Computed values

| Crystal | Space group | System | Functional | Remark | Density of states within about 0.2 eV of the Fermi level [states/eV per atom] |
|---|---|---|---|---|---|
| CaPt₃Si (100) surface | I4mm | 8.0 Å thick film | N12 | doubtful | 0.394 |
| PtPd₂Te₆ (10-10) surface | R-3 | 8.1 Å thick film | HSE06 | - | 0.386 |